First-principles data

We ran HSE06+BSE on CsYLuF7 (Amm2) (remark: doubtful) and found that its binding energy of the lowest zero-momentum exciton is 3.937 eV, its lowest optically allowed excitonic transition energy is 5.497 eV and its index of refraction n at a wavelength of 589 nm accounting for electron-hole attraction is 1.574.
We ran HSE06+BSE on tetragonal InPS4 (I-4, tetragonal) (+1.5% uniaxial strain along [001], other dimensions held) and found that its binding energy of the lowest zero-momentum exciton is 0.402 eV and its index of refraction n at a wavelength of 589 nm accounting for electron-hole attraction is 2.567. Experimentally, unstrained InPS4 (I-4) has a refractive index of 2.475 (at 546 nm, along c).